Computed values

According to r²SCAN, the (112) surface of Hf2Ni9Ge in P4/mmm (no spin) has a surface energy of 2.33 J/m².
According to r²SCAN, La2Nb6W3Te3O36 in P-3m1 has a magnetic moment of 0.00 μB per atom.
According to r²SCAN, ordered Sn0.75Ge0.25 in #115 has a magnetic moment of 0.00 μB per atom.
At the r²SCAN level, V2CrFe3Si2 in #224 shows a volume of 11.2 Å³ per atom.
According to GGA-PBEsol, the (210) surface of CoRhAs in Pnma has a work function of 4.76 eV.
At the r²SCAN level, Gd4O5 in #45 shows a density of 7.34 g/cm³, an energy above competing phases of 45 meV/atom and a cohesive energy of 6.77 eV/atom.
At the GGA-PBEsol level, Fe5Pt3 in #65 shows a magnetic moment of 1.84 μB per atom.
At the r²SCAN level, YFe2CAs in #63 shows a theoretical band gap of 0.00 eV.